Computed values

WPN [P63mc] by HSE06 => net magnetization 0.00 μ_B/atom
Ni10O9 [R-3m] by r²SCAN => net magnetization 0.00 μ_B/atom